Calculated properties

Q: What does GGA-PBEsol give for Nb4MoSi3 in #15?
A: The density of states within about 0.4 eV of the Fermi level is 0.583 states/eV per atom.

Task: estimate the HSE result for a (110)-oriented surface of Y5RuCu4 in #123 (d_slab = 7.2 Å) (remark: doubtful: it includes the strain energy of another functional's geometry).
Answer: surface energy 1.26 J/m²

Task: estimate the HSE result for Hf2IrSi2 in Immm (remark: doubtful: it includes the strain energy of another functional's geometry).
Answer: energy of formation -1.05 eV per atom

Q: What does HSE03+SOC give for Pt substituting for Si in FeB-type TiSi in Pnma (1 in 16)?
A: The density of states within about 0.4 eV of the Fermi level is 0.402 states/eV per atom.